r2SCAN+rVV10 gives the FeAl3Si2(001) [Pbcn]/BaHfN2(001) [P4/nmm] interface a minimum interfacial distance of 1.87 Å and a dipole potential step across the interface of 4.19 eV.
r2SCAN+rVV10 predicts that the NdCd(100) [Pm-3m]/SnO(001) [P4/nmm] interface has a minimum interfacial distance of 3.52 Å and a dipole potential step across the interface of -1.12 eV.
r2SCAN+rVV10 predicts that Fd-3m C(110) on P-4m2 InGaAs2(100) [zincblende (110)] has a minimum interfacial distance of 2.00 Å.
r2SCAN+rVV10 predicts that the WO3(001) [P4/nmm]/Cu3VS4(100) [P-43m] interface has a minimum interfacial distance of 2.02 Å.
r2SCAN+rVV10 gives the SrRuO3(100) [Pnma]/P(010) [Cmce] interface a minimum interfacial distance of 1.73 Å and a dipole potential step across the interface of -1.24 eV.
r2SCAN+rVV10 predicts that the Zr(0001) [P6_3/mmc]/BaSrTi2O6(100) [I4mm] [perovskite (110)] interface has a minimum interfacial distance of 2.12 Å and a dipole potential step across the interface of 0.66 eV.
r2SCAN+rVV10 gives P4/nmm ZrSiS(001) on F-43m AlP(100) a minimum interfacial distance of 2.42 Å and a dipole potential step across the interface of -0.83 eV.
r2SCAN+rVV10 gives the TbMg(110) [Pm-3m]/Ga2O3(01-12) [R-3c] interface a minimum interfacial distance of 2.04 Å and a dipole potential step across the interface of 0.02 eV.
r2SCAN+rVV10 predicts that the HfTe3(001) [P2_1/m]/HfS2(0001) [P-3m1] interface has a minimum interfacial distance of 3.57 Å and a dipole potential step across the interface of -0.27 eV.
r2SCAN+rVV10 predicts that the Au(111) [Fm-3m]/Ho2O2Se(0001) [P-3m1] interface has a minimum interfacial distance of 2.46 Å and a dipole potential step across the interface of 1.01 eV.
r2SCAN+rVV10 gives the Ca3VN3(001) [Cmcm]/BaAu2P4(001) [Fddd] interface a minimum interfacial distance of 2.44 Å.
r2SCAN+rVV10 gives the BeO(11-20) [P6_3mc]/Bi12GeO20(100) [I23] interface a minimum interfacial distance of 1.60 Å.
r2SCAN+rVV10 predicts that the Ra(111) [Im-3m]/Ag3PS4(010) [Pmn2_1] interface has a minimum interfacial distance of 3.03 Å and a dipole potential step across the interface of -2.03 eV.
r2SCAN+rVV10 predicts that C2/m TaSb2(001) on F-43m CdS(110) has a minimum interfacial distance of 2.41 Å and a dipole potential step across the interface of -0.73 eV.
r2SCAN+rVV10 gives the Ni3Se2(10-11) [R32]/AlNbO4(001) [C2/m] interface a minimum interfacial distance of 2.10 Å and a dipole potential step across the interface of 0.64 eV.
r2SCAN+rVV10 gives Fm-3m HfC(100) on Fdd2 Sr3P4(110) a minimum interfacial distance of 1.81 Å and a dipole potential step across the interface of 1.20 eV.